Calculated properties

compound, symmetry, case, theory, remark, result
KVSe₂ (112̄0), "P6₃/mmc, #194", 5.2 Å thick film, GGA-PBEsol, "doubtful: the cells may differ in a second way, such as a distortion that only some of them made, so their differences needn't come from the stated change", surface energy 0.51 J/m²
SrMgPd₂, "R3̄m, #166", -, r2SCAN meta-GGA, -, formation energy -0.60 eV per atom